PET-OMAD-S (machine-learned potential) gives Nb3Mo2Rh (P4/mmm) an elastic constant C44 of 47.53 GPa, a Poisson's ratio (Hill average) of 0.365, a longitudinal speed of sound in a polycrystal of 5.434 km/s, a transverse speed of sound in a polycrystal of 2.507 km/s and an elastic Debye temperature of 332.9 K.

PET-OMat-S (machine-learned potential) predicts that SnSi13 (R3m) has an elastic constant C44 of 47.28 GPa, a Poisson's ratio (Hill average) of 0.224, a Vickers hardness (empirical estimate) of 8.219 GPa, a longitudinal speed of sound in a polycrystal of 7.546 km/s, a transverse speed of sound in a polycrystal of 4.499 km/s and an elastic Debye temperature of 534.5 K.

PBEsol predicts that Sr2AgGa (Fm-3m) has an elastic constant C44 of 25.11 GPa, a Drude plasma energy (mean over directions) of 4.062 eV, a resistivity times mean free path, ρλ (mean over directions) of 16.11 10⁻¹⁶ Ω m², a Poisson's ratio (Hill average) of 0.282, a longitudinal speed of sound in a polycrystal of 3.300 km/s and a transverse speed of sound in a polycrystal of 1.819 km/s.

PET-OMat-S (machine-learned potential) predicts that Mn3Ni2 (P4/mmm) (remark: doubtful: it relaxed to a cell whose proportions differ from the given one's by over 8%) has an elastic constant C44 of 92.79 GPa, a Poisson's ratio (Hill average) of 0.304, a longitudinal speed of sound in a polycrystal of 5.097 km/s, a transverse speed of sound in a polycrystal of 2.707 km/s and an elastic Debye temperature of 390.9 K.

PBEsol predicts that Ba2ScAuO6 (Fm-3m) has an elastic constant C44 of 82.72 GPa, a Poisson's ratio (Hill average) of 0.258, a longitudinal speed of sound in a polycrystal of 5.958 km/s, a transverse speed of sound in a polycrystal of 3.403 km/s and an elastic Debye temperature of 473.4 K.

LDA predicts that IrAgCuAl (F-43m) has an elastic constant C44 of 111.5 GPa and a Poisson's ratio (Hill average) of 0.417.

HSE06 predicts that Pd2PtAg (P4/mmm) has an elastic constant C44 of 61.86 GPa.

HSE06 gives NiCuZnAl (F-43m) an elastic constant C44 of 103.3 GPa and a Poisson's ratio (Hill average) of 0.327.